DFT results

(11-20) hexagonal Mn2AsSb surface in No. 187, 7.5 Å thick film | v2-sregTM | E_vac − EF 4.59 eV
cubic In-Ni-Sn compound InNiSn in No. 216, neutral tin-on-indium antisite, 24 atoms per supercell | r2SCAN meta-GGA | mean outward relaxation of the nearest neighbours around the defect -0.032 angstrom | maximum atomic displacement in the host lattice 0.032 angstrom
hexagonal Sc6RhAs2 (scandium rhodium arsenide) in No. 189 | TM | computed bandgap energy 0.00 eV
tetragonal La-Au-Zn-In compound LaAuZn2In in No. 119, substitutional lead on the indium site, 1 in every 5 substituted | BEEF-vdW | near-Fermi-level density of states (DOS, window half-width ≈ 0.4 eV) 0.631 states/eV per atom
Cu6Zn5Ge in P2/m, neutral Cu vacancy (next to 4 Cu, 2 Ge and 6 Zn), 24-atom cell | HSE06 hybrid DFT | near-Fermi-level density of states (DOS, window half-width ≈ 0.4 eV) 0.210 states/eV per atom
(100) tetragonal Sc-Ru-Zn compound Sc2RuZn4 surface in No. 129, 13.4 Å thick film | HISS | near-Fermi-level density of states (DOS, window half-width ≈ 0.2 eV) 0.171 states/eV per atom
orthorhombic Co-Pt-Ni compound CoPt3Ni2 in No. 65 | PET-OMat-S (machine-learned potential) (remark: without LO-TO splitting) | top zone-centre optical mode 236 cm⁻¹
hexagonal La-Pt-Ag compound LaPt2Ag3 in No. 191, substitutional strontium on the lanthanum site, 1 in every 6 substituted | SCAN+rVV10 | substitution energy E_sub 0.91 eV
tetragonal Mg-Rh-In compound MgRh4In3 in No. 139 | DFT (PBEsol) | compression modulus 165 GPa
rhombohedral Cd6S5O in No. 146 | DFT (PBEsol) | E_form -0.68 eV per atom
tetragonal MgCd4S5 (magnesium cadmium sulfide) in No. 82 | DFT (PBEsol) | static dielectric constant ε0 8.9
(11-20) rhombohedral Y-Ni-Ga-Al compound YNi4GaAl2 surface in No. 166, 4.0 Å thick film | DFT-LDA | near-Fermi-level density of states (DOS, window half-width ≈ 0.2 eV) 0.731 states/eV per atom
TaNbWMo in P4mm | DFT (PBEsol) | elastic constant C13 167.7 GPa | elastic constant C33 404.2 GPa | elastic constant C44 67.30 GPa | ν (Hill average) 0.343 | aggregate compressional wave velocity VP 5.097 km/s | speed of sound (shear waves, polycrystal) 2.490 km/s
La2Se3S in Imm2 | HSE06 hybrid DFT | energy of mixing ΔE_mix (reference states: LaSe2 and LaS2, both in space group Immm) 27.18 meV/atom
(10-10) rhombohedral La4AsTe3 surface in No. 166, 6.4 Å thick film | HSE06 hybrid DFT | E_vac − EF 2.98 eV
ScPd5In4 in P4/mmm | WC | near-Fermi-level density of states (DOS, window half-width ≈ 0.4 eV) 0.401 states/eV per atom
trigonal Ni-In compound Ni2In3 in No. 164 | DFT (PBEsol) | near-Fermi-level density of states (DOS, window half-width ≈ 0.4 eV) 0.348 states/eV per atom
hexagonal WMoSSe3 in No. 187, substitutional bismuth on the molybdenum site, 1 in every 6 substituted | r²SCAN+rVV10 | length of lattice vector a 3.320 angstrom | c 25.95 angstrom | average nearest-neighbor distance at the 6-coordinate dopant site 2.802 angstrom | atomic volume change ΔΩ/Ω0 3.275 %
hexagonal Ta4GaC3 (tantalum gallium carbide) in No. 194, substitutional silicon on the gallium site, with 16.7% silicon | HSEsol | near-Fermi-level density of states (DOS, window half-width ≈ 0.4 eV) 0.266 states/eV per atom
tetragonal Sc-Mo-Al compound ScMo2Al4 in No. 139, neutral vacant molybdenum site, 28-atom cell, μi = μi(pure element) | r2SCAN meta-GGA | E_form 2.17 eV
tetragonal Cs3TaO4 (cesium tantalum oxide) in No. 121, (100) slab, 12.2 Å thick film | HSE06 hybrid DFT | computed bandgap energy 4.07 eV
BaSrMg2Bi4 in I4mm | SOGGA (remark: doubtful: it includes the strain energy of another functional's geometry) | E_form -0.63 eV per atom
orthorhombic YbMgGe (ytterbium magnesium germanide) in No. 62, (100) slab, 3.6 Å thick film | r2SCAN meta-GGA (remark: doubtful) | ionization potential (IP) 2.42 eV
orthorhombic InAlS2 (indium aluminum sulfide) in No. 46 | HISS | computed minimum direct band gap 2.357 eV | directionally averaged hole effective mass (harmonic mean) 0.583 mₑ
(111) vacancy-ordered double perovskite cesium tellurium chloride surface in No. 225, 18.1 Å thick film | DFT (PBEsol) | E_vac − E_CBM 3.39 eV
(0001) hexagonal U-Pt compound UPt3 surface in No. 194, 7.4 Å thick film | DFT (PBEsol) | net spin moment 0.38 Bohr magnetons per atom
cubic Pu-Ru compound PuRu in No. 221 | mBEEF (remark: doubtful) | net spin moment 2.20 Bohr magnetons per atom
(010) monoclinic Cd3Se2Te surface in No. 9, 3.8 Å thick film | HSE06 hybrid DFT | surface energy 0.20 J/m^2
monoclinic Pb4CdS2Te3 in No. 8 | r2SCAN meta-GGA | cell volume per atom 30.8 Å3/atom
rhombohedral Zr2Rh3Si (zirconium rhodium silicide) in No. 166, neutral rhodium-on-silicon antisite, 24 atoms per supercell | DFT (PBEsol) | near-Fermi-level density of states (DOS, window half-width ≈ 0.4 eV) 0.704 states/eV per atom
rhombohedral CuBiIn4Se8 (copper bismuth indium selenide) in No. 160 | HSE06 hybrid DFT | computed energy gap between occupied and unoccupied states 0.147 eV
tetragonal YIr4Ge6 (yttrium iridium germanide) in No. 121 | DFT (PBEsol) (remark: without LO-TO splitting) | top zone-centre optical mode 297 cm⁻¹